Computed values

Compound	Space group	Case	Theory	Remark	Result
trigonal CuAuInSb	P3m1	-	r²SCAN	-	formation energy -0.13 eV/atom
orthorhombic MgAl₂SiN₄	Pmn2₁	(110) slab	r²SCAN	-	surface energy γ 2.14 J/m2
NiCo2Te4	Fd-3m	-	r²SCAN	-	lowest zone-centre optical mode frequency 97 cm^-1; frequency of the highest optical mode at q = 0 neglecting LO–TO splitting 245 cm^-1
TiO2-II	Pbcn	-	derived from first-order quasi-harmonic phonons in HSE06 (with r2SCAN's k-mesh correction)	-	Δα (highest minus lowest axial CTE, HSE06, T = 300 K) 3.8 10⁻⁶/K
orthorhombic CaGdTiTaO₇	Imma	-	r²SCAN	-	B0 179 GPa
triclinic LiMoO₂	P1̄	-	strained cells' levels (r2SCAN, without spin-orbit coupling)	-	electron deformation potential 2.6 eV
monoclinic PbSe₄	P2₁	-	r2SCAN+rVV10	-	formation energy -0.23 eV/atom
trigonal Na₂Sr₂N	P3̄m1	(011̄4) slab	r²SCAN	perhaps lowered by a distortion	surface energy γ 0.32 J/m2
cubic GdMnCu₄	F4̄3m	(100) slab	r²SCAN	-	WF 4.04 eV
monoclinic K₂CoPt₂S₄	C2/m	-	r²SCAN	-	calculated density 5.20 g cm⁻³; energy relative to competing phases 38 meV atom⁻¹; cohesion energy 4.11 eV/atom
cubic WFeSi	F4̄3m	(110) slab, without spin polarization	r²SCAN	-	surface energy γ 3.25 J/m2
tetragonal Cs₂MgTiSi₂	P4̄m2	-	r²SCAN	-	formation energy -0.12 eV/atom